DFT results

crystal & symmetry & theory & reflectance at 450 nm [%] & reflectance at 550 nm [%] & reflectance at 633 nm [%] & reflectance at 650 nm [%] \\
\hline
Sc4RuCu2Al & R-3m & r2SCAN meta-GGA & 50 & 48 & 46 & 45 \\
SrCuAgAs2 & P4/nmm & r2SCAN meta-GGA & 41 & 35 & 25 & 32 \\
Ba2Pt6GaAl & R-3m & r2SCAN meta-GGA & 52 & 51 & 53 & 53 \\
Pt3Zn2Al & P-3m1 & r2SCAN meta-GGA & 38 & 52 & 64 & 66 \\